First-principles data

With HSE03, we obtain for NiAs-type CuSn ((10-10) plane strained biaxially by -2.4%) a mean in-plane stress, positive in tension of -3.115 GPa.